Calculated properties

vdW-DF3-opt2 gives Ni$_4$PdAlGa$_2$ (space group P4/mmm, #123) (remark: doubtful: it includes the strain energy of another functional's geometry) a ΔE$_{mix}$ vs. P4/mmm Ni$_4$PdAl$_3$ and P4/mmm Ni$_4$PdGa$_3$ of -4.136 meV per atom.